With LDA, we obtain for La2ScRhZn2 (I4/mmm) (remark: doubtful: it includes the strain energy of another functional's geometry) a mixing enthalpy with respect to P4/mmm Sc3RhZn2 and P4/mmm La3RhZn2 of 67.33 meV per atom.
With SG4, we obtain for La5ScRh2Zn4 (I4mm) (remark: doubtful: the cell and its end members may not have kept one structure) a mixing enthalpy with respect to P4/mmm Sc3RhZn2 and P4/mmm La3RhZn2 of 30.32 meV per atom.
Calculations on LaSc2RhZn2 (I4mm) with HISS+SOC (remark: doubtful: the cell and its end members may not have kept one structure) yield a mixing enthalpy with respect to P4/mmm Sc3RhZn2 and P4/mmm La3RhZn2 of 62.71 meV per atom.